[HSE06] Si(110)–SiO₂ interface, Si atom (bonded to 1 H at 1.48 Å, 1 O at 1.77 Å and 2 Si at 2.29 to 2.30 Å; bonded to the added H; 1.0 Å into the Si from the interface) at interstitial H (charge +1; 0.1 Å into the amorphous SiO2 from the interface) in a stack (remark: one small model of the interface): intrinsic-atomic-orbital (IAO) charge of Si (ground state) = 0.53 e